First-principles data

Calculations on zinc-blende beryllium telluride (+1.5% biaxial strain in the (111) plane) with GFN1-xTB (tight binding) yield an E_strained − E_unstrained of 6.180 meV atom⁻¹ and a mean in-plane stress σ∥ (positive = tensile) of 3.016 GPa.

With r2SCAN+SOC, we obtain for monoclinic BrClILa [Pm, no. 6] (+3.38% shear strain between [100] and [010]) an E_strained − E_unstrained of 2.434 meV atom⁻¹ and a τ of 0.712 GPa.

Calculations on triclinic BiLa₃O₁₂Sc₄ [P1, no. 1] (+2% biaxial strain in the (001) plane, other dimensions held) with DFT (PBEsol) (remark: doubtful: two programs disagree under PBEsol) yield an E_strained − E_unstrained of 9.080 meV atom⁻¹.

With DFT (r2SCAN), we obtain for trigonal AlIn₂N₃ [P3̄m1, no. 164] (+2.4% biaxial strain in the (0001) plane) an E_strained − E_unstrained of 17.92 meV atom⁻¹ and a mean in-plane stress σ∥ (positive = tensile) of 10.57 GPa.